DFT results

compound  case  theory  remark  net s spin on the atom (in its PAW sphere) [electrons]  net p spin on the atom (in its PAW sphere) [electrons]  net d spin on the atom (in its PAW sphere) [electrons]
InGaZnO$_{4}$ (amorphous)  Ga atom (neighbours O at 1.85 and 1.89 Å; H at 1.55 Å; nearest metal Zn at 2.69 Å; 1.55 Å from the defect) at an O vacancy holding one H (charge 0; as H on metal; the missing O was bonded to 1 In, 1 Ga and 1 Zn; nearest metals Ga at 1.6 Å, In at 1.8 Å, Ga at 2.6 Å, Ga at 3.5 Å and Ga at 3.6 Å)  DFT (r2SCAN)  a learned potential made the glass; the structure isn't a minimum in HSE06; this form is never the stable one in HSE06  0.003  0.122  0.016